First-principles data

harmonic transition-state theory on optB88-vdW//rev-vdW-DF2 run on reaction CoCp(CO)2* → Co(CO)2* + (Cp)* on Si-terminated CoSi2(111) precovered with 3.4 (Cp) per nm², A = 1.49 nm² (remark: the same calculation in rev-vdW-DF2 missed its lab check on clean surfaces' barriers; the barrier may be far too high, as the path may not begin at the reactant's lowest pose; the layer rearranges into a higher form than its reference, and a lower one may exist; the search may have missed a lower arrangement of the layer; DFT didn't follow the whole path; may be too fast, as any rise to the separated fragments isn't counted) finished: log10 of the forward rate constant in s⁻¹ (200 °C) = -6.4, log10 of the forward rate constant in s⁻¹ (300 °C) = -3.2, log10 of the forward rate constant in s⁻¹ (400 °C) = -1.0, log10 of the reaction probability per collision from the gas (300 °C, if the layer doesn't block it) = -13.5
DFT-HSE06 run on wurtzite AlN (P63mc), Ge on Al's site next to a vacancy of N, charge +1, spin 1/2, about Cs symmetry, nucleus: Al with 3 N at 1.86 to 1.89 Å, 3.11 Å from the atom with the most spin, mean of 2 alike (remark: the isotropic part lacks core polarization) finished: isotropic ²⁷Al hyperfine coupling a = 110 MHz, axial ²⁷Al hyperfine coupling b (A∥ = a + 2b) = 10.0 MHz
DFT-r2SCAN run on amorphous InGaZnO4, O atom (bonded to 1 In, 1 Ga and 2 Zn; 2.65 Å from the defect) at an O vacancy with one H 4.2 Å away (charge -1; as H on metal; the missing O was bonded to 2 In, 1 Ga and 1 Zn; the metals nearest to the vacant site are In at 1.6 Å, In at 2.0 Å, Zn at 2.2 Å, Ga at 3.3 Å and Ga at 3.4 Å) (remark: such values missed their lab check; a learned potential made the glass; metals trap two of the electrons, and in HSE06 such forms are almost never as stable as charge +1; the sign means little, as η is near 1) finished: quadrupole coupling C_Q of ¹⁷O = 3.70 MHz, field-gradient asymmetry η = 0.93
RPBE//rev-vdW-DF2 run on the reaction SiHCl3* → SiCl3* + H* on Si-terminated tetragonal WSi2(112) precovered with 14.5 Si per nm², 1.24 nm² cell (remark: an adsorbed state may be short-lived; the search may have missed a lower arrangement of the layer; the reactant is unbound in this method, so this means little) finished: activation barrier from the adsorbed reactant = 0.61 eV
HISS run on hydrogen interstitial (H_i) in amorphous In-Sn oxide with In:Sn = 9:1, structure 3, 153 atoms per cell, EF = EC, μ = ½E(H2) (remark: a learned potential made the glass; not checked against measurements) finished: formation energy at the most stable site (charge +1) = -1.15 eV, formation energy at the most stable site (charge -1, counting only the hydride at -1) = 0.79 eV
DFT-r2SCAN run on CaO (Fm-3m), under uniaxial tension along [111], all other stress components relaxed (remark: past the first instability in r2SCAN) finished: true tensile stress (at 35% tensile strain) = 53.9 GPa, true tensile stress (at 37.5% tensile strain) = 54.8 GPa, true tensile stress (at 40% tensile strain) = 55.4 GPa, true tensile stress (at 42.5% tensile strain) = 55.7 GPa, true tensile stress (at 45% tensile strain) = 55.5 GPa, true tensile stress (at 47.5% tensile strain) = 55.2 GPa
DFT-r2SCAN run on Σ7(321)[-111] symmetric tilt GB of CsCl-type RuAl with Mn replacing Al, 1.0 solute atoms/nm² (remark: not checked against measurements; the solute's site lies off the boundary plane) finished: segregation energy from the same sort of site in bulk RuAl (negative if bound) (most stable site) = -0.04 eV
rev-vdW-DF2 run on trimethyl(methylcyclopentadienyl)platinum(IV) on the clean W(110) surface, molecular adsorbate, areal density 0.88 nm⁻² (remark: the same calculation in r2SCAN+rVV10 missed its lab check; partly dissociated, with a bond stretched by over 18%; at best metastable, as a reacted form is lower in r2SCAN+rVV10) finished: adsorption energy (negative if bound) = -4.07 eV